Simulation summary

With RPBE//rev-vdW-DF2, we obtain for the dissociation of adsorbed CCHCCHCHO into adsorbed CCHCCHCO and H on Ru(0001) an energy barrier for the surface reaction from the adsorbed initial state of 0.24 eV.
With RPBE//rev-vdW-DF2, we obtain for the reaction SiOC(CH3)(CHC(CH3)(O))* → acac* + Si* on Mo(110) (acac: acetylacetonate) (remark: the saddle has no imaginary mode on a rigid slab; the top lies below the separated reactants or products) an energy barrier for the surface reaction from the adsorbed initial state of -0.16 eV.